Computed values

DFT (r2SCAN) gives CsCl-type InLa [Pm-3m, no. 221] a ΔH_f of -0.6 eV per atom.
DFT (r2SCAN) gives Ca2RuIn [Immm] a ΔH_f of 0.0 eV per atom.
DFT (r2SCAN) predicts that SiTi3 [I-42m, no. 121] has a ΔH_f of -0.5 eV per atom.
DFT (r2SCAN) predicts that Cu3Ru3Ti4 [Pm, no. 6] has a ΔH_f of -0.5 eV per atom.
r²SCAN+rVV10 predicts that CoGa2Te6V [R-3m, no. 166] has a ΔH_f of -0.3 eV per atom.
DFT (r2SCAN) gives Ge2O5Pd3 [C2/m, no. 12] a ΔH_f of -1.2 eV per atom.
r²SCAN+U gives BaNiO4Y [Pnma, no. 62] a ΔH_f of -2.6 eV per atom.
DFT (r2SCAN) gives Mo2CoNiPt3 [C2/m] a ΔH_f of -0.3 eV per atom.
DFT (r2SCAN) gives Mo5N4 [R3m, no. 160] a ΔH_f of -0.5 eV per atom.
r²SCAN+rVV10 gives PaTe2 [P-3m1, no. 164] a ΔH_f of -1.0 eV per atom.
r²SCAN+rVV10 predicts that P3Sc2Y2Zr [C2/m, no. 12] has a ΔH_f of -1.2 eV per atom.
DFT (r2SCAN) predicts that N4SiZr2 [Fddd, no. 70] has a ΔH_f of -1.5 eV per atom.